Calculated properties

A neutral Al self-interstitial (Al_{i}) in trigonal Ga5AlN4As2 [P3m1, #156] (36-atom host supercell, chemical potentials taken from the elemental phases) was studied in MACE-MPA-0 (machine-learned potential), where its defect formation energy equals 1.00 eV.